{"compound": "BaAg2SiSeS3", "space_group": "P1", "system": "electrons", "method": "r²SCAN with spin–orbit coupling", "maximum PF/τ at room temperature [×10¹⁰ W/(m K² s)]": 2.5, "maximum PF/τ at 600 K [×10¹⁰ W/(m K² s)]": 8.5, "maximum PF/τ at 900 K [×10¹⁰ W/(m K² s)]": 16}
{"compound": "LaPd", "space_group": "Cmcm", "method": "r2SCAN", "La root mean square displacement (1D RMSD) at 298 K [angstrom]": 0.120, "Pd root mean square displacement (1D RMSD) at 298 K [angstrom]": 0.132}
{"compound": "Sr3CaMn2O8", "space_group": "P4mm", "method": "r²SCAN+U", "remark": "without LO-TO splitting", "highest optical phonon frequency at Γ [cm^-1]": 646}
{"compound": "CrB-type vanadium monoboride", "system": "600 K", "method": "r2SCAN", "third-order force as a percentage of the second-order force for classical thermal displacements": 14, "percentage contribution of four-phonon processes to the scattering of heat-carrying phonons": 3, "Wigner coherence term as a percentage of total κ_L": 0.00}
{"compound": "antifluorite disodium oxide", "method": "r2SCAN", "Na-projected mean phonon frequency [cm^-1]": 211, "O-projected mean phonon frequency [cm^-1]": 307}
{"compound": "vaterite-type YBO3", "space_group": "C2/c", "system": "holes", "method": "r²SCAN with spin–orbit coupling", "Seebeck coefficient at room temperature and a carrier concentration of 1e+18 cm⁻³ [uV/K]": 742, "Seebeck coefficient at room temperature and a carrier concentration of 1e+19 cm⁻³ [uV/K]": 543, "Seebeck coefficient at room temperature and a carrier concentration of 1e+20 cm⁻³ [uV/K]": 345, "Seebeck coefficient at room temperature and a carrier concentration of 1e+21 cm⁻³ [uV/K]": 149}
{"compound": "K2AuBi", "space_group": "Cmcm", "system": "electrons", "method": "HSE06 with spin–orbit coupling", "peak τ-scaled power factor σS²/τ at room temperature under the constraint abs(S) ≥ 100 μV K⁻¹ [×10¹⁰ W/(m K² s)]": 3.8, "peak τ-scaled power factor σS²/τ at 600 K under the constraint abs(S) ≥ 100 μV K⁻¹ [×10¹⁰ W/(m K² s)]": 23}
{"compound": "barium metaphosphate", "space_group": "P212121", "method": "r2SCAN", "static dielectric constant ε_0": 8}
{"compound": "GdNiBi", "space_group": "F-43m", "system": "at 600 K", "method": "r2SCAN", "frequency below which phonons contribute 50% of κ_L [cm^-1]": 66, "frequency below which phonons contribute 90% of κ_L [cm^-1]": 115}
{"compound": "MgAl2Se4", "space_group": "I-42m", "system": "at 300 K", "method": "r²SCAN+rVV10", "median velocity of phonons carrying heat along the worst-conducting direction [km/s]": 1.7, "τ_median of heat carriers along the axis of smallest κ [ps]": 50}
{"compound": "SrTe2O6", "space_group": "P312", "method": "HSE06", "clamped-ion dielectric permittivity ε(∞)": 3.92, "optical refractive index": 1.98, "optical anisotropy Δn": 0.385, "normal-incidence reflectivity from ε_∞": 0.108, "electronic polarisability [Å³ per formula unit]": 16.3}
{"compound": "CaLaON", "space_group": "P4/mmm", "system": "electrons", "method": "r²SCAN with spin–orbit coupling", "remark": "The undoped crystal's own electrons and holes change the coefficient by 10 μV/K or more up to 10¹⁹ per cm³ at 600 K and up to 10¹⁹ at 900 K, and the second set's often at heavier doping and lower temperature too. Those values hang on the gap, and on giving electrons and holes the same relaxation time. r2SCAN usually makes a gap too narrow. HSE06 gives these bands a gap of 0.90 eV", "peak τ-scaled power factor σS²/τ at room temperature under the constraint abs(S) ≥ 100 μV K⁻¹ [×10¹⁰ W/(m K² s)]": 3.7, "peak τ-scaled power factor σS²/τ at 600 K under the constraint abs(S) ≥ 100 μV K⁻¹ [×10¹⁰ W/(m K² s)]": 18, "peak τ-scaled power factor σS²/τ at 900 K under the constraint abs(S) ≥ 100 μV K⁻¹ [×10¹⁰ W/(m K² s)]": 45}